At the r2SCAN level, orthorhombic LaGaO3 in Pnma shows a density ρ of 7.21 g/cm^3, an energy relative to the most stable decomposition products of -16 meV atom⁻¹ and a cohesive energy of 6.02 eV per atom. Experiment gives it a density of 7.208 g/cm³ (perovskite, from unit-cell volume).